Formula; Case; Method; Remark; Average reaction energy from zero to this coverage [eV]
initially clean Si(100)-p(2×2) with buckled dimers after adsorption of 3.4 I atoms per nm²; reaction HI(g) → I(surface) + 1/2 H2(g), surface unit cell of 1.18 nm²; r²SCAN+rVV10; this method missed its lab check on metals; -1.99
initially clean W(110) after adsorption of 7.1 S atoms per nm²; reaction S(g) → S(surface), surface unit cell of 0.85 nm²; RPBE//r²SCAN+rVV10; r2SCAN+rVV10 missed its lab check; -5.51